{"compound": "orthorhombic BiInZr4", "space_group": "Cmmm", "method": "hybrid DFT (HSE06)", "calculated electronic band gap [eV]": 0.00}
{"compound": "hexagonal GeNi2", "space_group": "P-62m", "method": "HISS+SOC", "calculated electronic band gap [eV]": 0.00}
{"compound": "orthorhombic PdSi2Sr", "space_group": "Cmcm", "method": "DFT (LDA)", "calculated electronic band gap [eV]": 0.00}
{"compound": "monoclinic Nb2O8TiW", "space_group": "Cm", "method": "PBEsol+DMFT", "calculated electronic band gap [eV]": 0.00}
{"compound": "tetragonal Ba2F2Fe2OSe2", "space_group": "I4/mmm", "method": "OFR2", "calculated electronic band gap [eV]": 0.00}
{"compound": "monoclinic ordered NbMo2.5W2.5", "space_group": "P2/c", "system": "(001) biaxial strain, ε_∥ = +1%, ε_⊥ = 0", "method": "HISS", "calculated electronic band gap [eV]": 0.00}
{"compound": "cubic Co5Zr", "space_group": "F-43m", "system": "-3.6% axial strain in the [111] direction", "method": "hybrid DFT (HSE06)", "calculated electronic band gap [eV]": 0.00}
{"compound": "rhombohedral AgBr6Cu", "space_group": "R-3", "method": "MN12-SX", "calculated electronic band gap [eV]": 0.00}
{"compound": "Nb5Mn", "space_group": "P4/mmm", "method": "DFT (LDA)", "calculated electronic band gap [eV]": 0.00}
{"compound": "triclinic AuKO8S2", "space_group": "P-1", "method": "hybrid DFT (HSE06)", "calculated electronic band gap [eV]": 3.59}
{"compound": "tetragonal Ga2PdSc2", "space_group": "P4/mbm", "method": "HISS", "calculated electronic band gap [eV]": 0.00}
{"compound": "GaAl4P2As3", "space_group": "R3m", "system": "+1.8% shear strain between [11-20] and [0001]", "method": "hybrid DFT (HSE06)", "calculated electronic band gap [eV]": 1.89}